Crystal  Symmetry  Case  experimental value  Functional  Remark  Calculated band gap [eV]
PdPt2Bi2  R-3m  ε_biax = -2% in the (0001) plane  -  DFT-PBEsol  -  0.0
Mn2InP2  Cmmm  -  -  AM05  not the ground state  0.0
BaLu3  P4/mmm  in the BaLa3 lattice  -  DFT (LDA)  -  0.0
4H-ZnS  -  +0.8% uniaxial strain parallel to [0001]  unstrained ZnS (4H, P63mc): band gap 3.85 eV  HSE12  -  3.8
Al2Te2S  P1  -  -  DFT-HSE06  -  2.1
Te2Se  Pnnm  -  -  HSEsol  -  0.6
Zr3S4Te2  P-3m1  +1% biaxial strain in (0001), no Poisson relaxation  -  DFT (LDA)  -  0.0
BaRh2Si  R-3m  -  -  DFT (LDA)  -  0.0
Hg4ZnS3Se2  R3m  -  -  r2SCAN+SOC  -  0.0
MnIn  P6/mmm  -  -  HSE12  -  0.0
TiHf2B6  P6/mmm  -  -  PBEsol+DMFT  -  0.0
YAgAs  P63/mmc  on the lattice of YPdAs  -  HISS  -  0.0
Na2GeN2  I4/mmm  ε_biax = -1.5% in the (100) plane  -  HSEsol  -  1.4
MgCO3  P321  -  -  GW (G0W0@r2SCAN)  -  8.5
ordered AgAlSe0.5S1.5  C2  -  -  MS2  -  2.2
ZnAlBiTe  R3m  in the ZnAlSbTe lattice  -  DFT-HSE06  -  1.2
CdPbO3  R-3  -  -  DFT-HSE06  -  1.3
CdZn3Te4  P-4m2  +1.6% biaxial strain in the (001) plane, other dimensions held  -  DFT-r2SCAN  -  1.4
tilasite (CaMgAsO4F)  -  -  -  RS-DDH  -  8.0
Sr2Bi2O7  Imma  -  -  DFT-HSE06  -  1.8
CaCdSi  Cmcm  -  -  SG4  -  0.0
ZrMoSe4  Pmmn  -  -  DFT-HSE06  -  0.0
Zr2N2Se  P63/mmc  ε_biax = +1% in the (0001) plane  -  DFT-r2SCAN  -  0.7
Ga3In2S2  R-3m  -  -  DFT-HSE06  -  0.0
W2OF8  C2/m  +3.6% biaxial strain in (001), no Poisson relaxation  -  v2-sregTM  doubtful: the gap is so narrow that the bands may be crossed or inverted  0.1
Ga3TeSe2  Cm  +1% biaxial strain in (001), no Poisson relaxation  -  DFT (LDA)  -  0.5
ordered Mo3Sn0.5Ge0.5  Pm-3  -  -  DFT-PBEsol  -  0.0
SrCaAu2Sb2  Cm  -  -  DFT-PBEsol  -  0.0
Ba4Y3LuO10  Cm  -  -  r2SCAN+SOC  -  3.1
AgHg2ScSe3S  Cm  in the AgHg2GaSe3S lattice  -  DFT-r2SCAN  -  1.1
3R-NbS2  -  +0.75% [11-20]/[1-100] shear strain  unstrained NbS2 (phase not stated): band gap 0 eV (a metal, no gap)  HSE06+D3(BJ)  -  0.0
V7Mo  I4/mmm  -  -  DFT-HSE06  -  0.0